{"compound": "CsI₂Cl", "space_group": "R3m, No. 160", "method": "r2SCAN", "formation energy [eV per atom]": -1.10}
{"compound": "tin sulfide (Sn₃S₅)", "space_group": "P6₃/mmc, No. 194", "method": "r2SCAN+rVV10", "formation energy [eV per atom]": -0.20}
{"compound": "Cu2Be2GeO5", "space_group": "Cc", "method": "r2SCAN", "formation energy [eV per atom]": -1.82}
{"compound": "K₂NiN₂H₂", "space_group": "C2/m, No. 12", "method": "r2SCAN+rVV10", "formation energy [eV per atom]": -0.14}
{"compound": "iron germanide (Fe₄Ge₃)", "space_group": "Cmcm, No. 63", "method": "r2SCAN", "density [g/cm³]": 7.45, "energy above competing phases [meV/atom]": 93, "cohesive energy [eV/atom]": 4.29, "states at Fermi level [per eV per atom]": 0.49}
{"compound": "intermetallic Fe₉BeAl₁₇ (001)", "space_group": "I4mm, No. 107", "method": "r2SCAN", "surface energy [J/m²]": 1.54}
{"compound": "strontium oxide (Sr₄O₃)", "space_group": "P4/nmm, No. 129", "method": "r2SCAN", "largest atomic moment [μB]": 0.11, "magnetisation [T]": 0.02, "size of the spin polarisation at Fermi level [%]": 21}
{"compound": "bismuth nickel oxide (BiNi₃O₆)", "space_group": "R3̄, No. 148", "method": "r2SCAN+U+rVV10", "density [g/cm³]": 7.52, "energy above competing phases [meV/atom]": 51}
{"compound": "silver ruthenium oxide (Ag₄RuO₅)", "space_group": "P4/mbm, No. 127", "method": "HSE06", "largest atomic moment [μB]": 1.25, "magnetisation [T]": 0.02, "lead of parallel spins over the best other order [meV per magnetic atom]": -285}
{"compound": "intermetallic Hf₁₂W₃Ir₄₉", "space_group": "Fm3̄m, No. 225", "method": "r2SCAN", "density [g/cm³]": 20.82, "energy above competing phases [meV/atom]": -3, "cohesive energy [eV/atom]": 7.74, "states at Fermi level [per eV per atom]": 0.49}
{"compound": "Sn₃O₅Te", "space_group": "P2/m, No. 10", "method": "r2SCAN+rVV10", "volume [Å³ per atom]": 15.8}
{"compound": "magnesium beryllium phosphide (MgBe₂P₂)", "space_group": "P3̄m1, No. 164", "method": "r2SCAN", "volume [Å³ per atom]": 14.3}
{"compound": "Li₄Pb₃Ni₃Nb₂O₁₆", "space_group": "Cm, No. 8", "method": "r2SCAN+U", "shear modulus [GPa]": 56, "Young's modulus [GPa]": 146}
{"compound": "lutetium nickel oxide (LuNiO₂)", "space_group": "P6₃/mcm, No. 193", "system": "double counting: following, bands: pbesol, kelvin: 600", "method": "PBEsol+DMFT at 600 K, paramagnetic", "gap of the paramagnet by DMFT [eV]": 1.9, "paramagnet's largest lasting local moment along one axis by DMFT [μB]": 1.00, "largest instantaneous local moment along one axis by DMFT [μB]": 1.12}
{"compound": "MgBe₈C₃N₂", "space_group": "P3̄m1, No. 164", "method": "r2SCAN+rVV10", "formation energy [eV per atom]": -0.63}
{"compound": "NbCuSiSb", "space_group": "Pmmn", "method": "r2SCAN+rVV10", "density [g/cm³]": 7.42, "energy above competing phases [meV/atom]": 195, "cohesive energy [eV/atom]": 4.84, "states at Fermi level [per eV per atom]": 0.25}
{"compound": "strontium germanide (Sr₆Ge)", "space_group": "P2₁/m, No. 11", "method": "r2SCAN", "magnetic moment [μB per atom]": 0.01}
{"compound": "intermetallic Mn₂RhCu₃", "space_group": "P4/mmm, No. 123", "method": "r2SCAN", "density [g/cm³]": 8.74, "cohesive energy [eV/atom]": 4.10, "states at Fermi level [per eV per atom]": 0.339}
{"compound": "LuY5Cu6Ge6", "space_group": "P31m", "method": "r2SCAN+rVV10", "shear modulus [GPa]": 55, "Young's modulus [GPa]": 138}
{"compound": "BaSb₂O₆", "space_group": "P3̄1m, No. 162", "method": "r2SCAN+rVV10", "bulk modulus [GPa]": 100}
{"compound": "CaGe₂Bi₂", "space_group": "Pbcm, No. 57", "method": "r2SCAN", "density [g/cm³]": 7.15, "energy above competing phases [meV/atom]": 131, "cohesive energy [eV/atom]": 3.13, "states at Fermi level [per eV per atom]": 0.20}
{"compound": "nickel carbide (NiC)", "space_group": "F4̄3m, No. 216", "method": "r2SCAN+rVV10", "density [g/cm³]": 5.91, "energy above competing phases [meV/atom]": 919, "cohesive energy [eV/atom]": 5.39, "states at Fermi level [per eV per atom]": 0.49}
{"compound": "titanium vanadium manganese carbide (Ti₅V₂MnC₈)", "space_group": "I4/mmm, No. 139", "method": "r2SCAN", "bulk modulus [GPa]": 274}
{"compound": "ScInTe2", "space_group": "R-3m", "method": "r2SCAN+rVV10", "bulk modulus [GPa]": 37}